Simulation summary

Cs2Rb6VO6 (space group P6_3cm, No. 185) by r2SCAN => total magnetic moment per atom 0.02 Bohr magnetons per atom
Ti6C5N (space group P-3m1, No. 164), in the unit cell of Zr6C5N by PBEsol => density of states within about 0.4 eV of the Fermi energy 0.249 states/eV per atom
TaSiC2 (space group P-4m2, No. 115) by PBE (remark: without LO-TO splitting) => top zone-centre optical mode 708 1/cm
In2Ga2P3Sb (space group Pm, No. 6) by PBEsol => crystallographic density Dx 4.946 g/cm3, mean nearest-neighbour distance 2.447 Å, cell length a 5.788 Å, lattice parameter b 4.087 Å, lattice parameter c 8.285 Å, interaxial angle β in the conventional cell 90.17 degrees
wurtzite aluminum arsenide (space group P6_3mc, No. 186), ε_biax = +1% in the (0001) plane by HSE06@PBE => calculated energy band gap 2.23 eV [measured: unstrained AlAs (cubic, F-43m): band gap = 2.16 eV (indirect)]
SnCdSeTe (space group Pm), on the lattice of SnGeSeTe by PBE => calculated energy band gap 0.00 eV
NiO, sheet, -1.2% uniaxial strain in its plane, at right angles to a shortest lattice vector by WC => density of states within about 0.2 eV of the Fermi energy 0.711 states/eV per atom, spin polarization near EF -35.10 %, largest local magnetic moment (spin contribution) 0.821 μ_B
wurtzite SiGe (space group P6_3mc, No. 186) by GW (G0W0@PBE) => calculated energy band gap 0.90 eV [measured: Si0.5Ge0.5 (alloy, amorphous): optical gap = 1.43 eV (film, hydrogenated a-Si,Ge:H, about 50 at.% Ge, magnetron sputtered, Tauc plot)]
CrTaTe4 (space group P2/m, No. 10) by rev-vdW-DF2 => formation enthalpy -0.22 eV atom⁻¹
Pb2NiN2 (space group I4/mmm), at 4 GPa by r2SCAN => density of states within about 0.2 eV of the Fermi energy 0.802 states/eV per atom
NiCu3 (space group Cmmm, No. 65) by PBEsol => density of states within about 0.2 eV of the Fermi energy 0.508 states/eV per atom, mean carrier speed at the Fermi energy 5.475 10⁵ m/s
Sb2SSeTe, sheet, +1.5% biaxial strain in its plane by LDA => E(ε) − E(0) 3.280 meV per atom, average in-plane stress σ2D (+ tensile, − compressive) 1.367 N/m
V4Co7Ge6 (space group Im-3m, No. 229) by PBE (remark: doubtful: it includes the strain energy of another functional's geometry) => formation enthalpy -0.17 eV atom⁻¹
GaInAsN (space group R3m) by PET-OMAD-S (machine-learned potential) => V/N 18.7 A^3/atom
Cu5FeSe6 (space group P3m1, No. 156), ε_biax = +1.5% in the (0001) plane by PBEsol => out-of-plane strain normal to (0001) -1.040 %
Na2AuAlCl6 (space group P4/mmm, No. 123), in the unit cell of Na2TlAlCl6 by PBE => density of states within about 0.2 eV of the Fermi energy 0.068 states/eV per atom
magnesium iodide, 2D sheet, uniaxial strain of +1.6% in the sheet plane, transverse to the shortest primitive vector, no Poisson relaxation by vdW-DF-cx => lowest q = 0 optical phonon frequency ν_opt (minus sign if imaginary) 62.50 1/cm
cubic antiperovskite Ba3NAs, ε_[111] = -0.5%, uniaxial by PET-OMat-S (machine-learned potential) => lowest q = 0 optical phonon frequency ν_opt (minus sign if imaginary) -134.2 1/cm
Cd2STe (space group P3m1, No. 156), ε_biax = +1% in the (0001) plane by B3LYP => calculated direct band gap 1.141 eV
CuSn4 (space group Ccce, No. 68), ε_biax = -1% in the (001) plane by RPBE => E(ε) − E(0) 1.625 meV per atom, mean in-plane stress σ∥ (positive = tensile) -0.885 GPa
HgZnSe2 (space group P3m1, No. 156) by PBE+D3(BJ) (remark: without LO-TO splitting) => top zone-centre optical mode 209 1/cm
LaScBr4Cl2 (space group Pm, No. 6), ε_[001] = +1.5%, uniaxial by PW91 (remark: doubtful) => hole effective mass (harmonic mean over directions) 2.763 m0
alpha-quartz silica, ε_biax = -0.5% in the (0001) plane by PBEsol => out-of-plane strain normal to (0001) 0.105 %
LiCaSn2 (space group F-43m, No. 216) by r2SCAN (remark: doubtful: it includes the strain energy of another functional's geometry) => formation enthalpy -0.25 eV atom⁻¹
Cd2SSe (space group R-3m) by LDA (remark: doubtful) => density of states within about 0.2 eV of the Fermi energy 0.158 states/eV per atom
MnNiAg2 (space group P4/mmm, No. 123) by LDA => V/N 13.9 A^3/atom
K2TaNbO6 (space group P4/mmm, No. 123) by HSE06@PBE => calculated direct band gap 3.848 eV
Fe2SSe (space group P-6m2, No. 187), 4 GPa by PBE+D2 => density of states within about 0.2 eV of the Fermi energy 0.922 states/eV per atom, mean carrier speed at the Fermi energy 2.763 10⁵ m/s
Hf3ZrMoWN6 (space group R3, No. 146) by r2SCAN => calculated energy band gap 0.00 eV
ScGaN2O8 (space group P-4) by revPBE (remark: doubtful) => hole effective mass (harmonic mean over directions) 6.138 m0
TiW (space group Pm-3m, No. 221), ε_biax = -0.5% in the (001) plane by revPBE => density of states within about 0.2 eV of the Fermi energy 1.612 states/eV per atom, mean carrier speed at the Fermi energy 4.587 10⁵ m/s
NaCuO (space group I4/mmm, No. 139) by r2SCAN => calculated direct band gap 1.613 eV